DFT results

compound & symmetry & case & theory & remark & result \\
\hline
PbSnI6 & R3, No. 146 & 2D sheet, number of layers: 1 & r2SCAN+D3(BJ) & - & electron affinity 5.33 eV \\
In6Ga2Se6TeS & - & 2D sheet & DFT (PBEsol) & doubtful & electron affinity 4.22 eV \\
MgPt2Al & P21 & (001) surface, 14.9 Å film & WC & doubtful & density of states within about 0.2 eV of the Fermi level 0.338 states/eV per atom \\
Sb6SeTe8 & P1, No. 1 & point defect V_Sb^× (site 4 of 6), 30-atom supercell, referenced to the pure elements & PBE+D3(BJ) & doubtful & formation energy 1.50 eV \\
Mo4ReS10 & Cm, No. 8 & 2D sheet, number of layers: 1 & PBE+D3(BJ) & - & mean distance to the nearest neighbour 2.390 Å; height between the outermost atoms 3.186 Å; lattice constant a 3.147 Å; lattice constant b 27.51 Å \\
SnGe & C2/m & (100) surface, 10.7 Å film & r2SCAN+rVV10 & doubtful & density of states within about 0.2 eV of the Fermi level 0.342 states/eV per atom \\
2H-NbSe2 & P63/mmc & - & r2SCAN+D3(BJ) & - & density of states within about 0.2 eV of the Fermi level 0.911 states/eV per atom \\
Cu2InGaO4 & P-3m1, No. 164 & point defect Mg_Ga, site fraction 1/4 & DFT (PBE) & - & substitution energy -1.51 eV \\
rucklidgeite (PbBi2Te4) & R-3m, No. 166 & 2D sheet, 2L & rev-vdW-DF2 & - & ionization potential 5.20 eV \\
WMoS4 & Cmmm, No. 65 & - & DFT (r2SCAN) & - & formation energy -0.54 eV per atom \\
NiFe & - & (001)-oriented slab, parent-cubic {311} orientation, thickness of about 8 Å, with replacement of the outermost iron by ruthenium & LDA (VWN) & - & density of states within about 0.2 eV of the Fermi level 1.440 states/eV per atom; spin polarisation near the Fermi level -13.92 %; largest spin moment on one atom 2.541 μB \\
austenite (elemental iron) & - & (001) facet, film thickness 14.0 Å & DFT (PBE) & not the ground state & net magnetic moment 2.45 μB per atom \\